First-principles data

[DFT (PBEsol)] RbTaSI3Cl (P1) (remark: doubtful: the cell and its end members may not have kept one structure): ΔE_mix vs. C2 RbTaSCl4 and C2 RbTaSI4 = 9.010 meV atom⁻¹
[PET-OMAD-S (machine-learned potential)] TaRbSI2Cl2 (C2) (remark: doubtful: the cell and its end members may not have kept one structure): ΔE_mix vs. C2 RbTaSCl4 and C2 RbTaSI4 = 5.260 meV atom⁻¹